Simulation summary

| crystal | space group | method | reflectance (λ = 450 nm) [%] | reflectance (λ = 550 nm) [%] | reflectance (λ = 633 nm) [%] | reflectance (λ = 650 nm) [%] |
|---|---|---|---|---|---|---|
| rhombohedral Pt1 Rh2 Sc4 Zn1 | R3̄m | r2SCAN meta-GGA | 29 | 41 | 54 | 56 |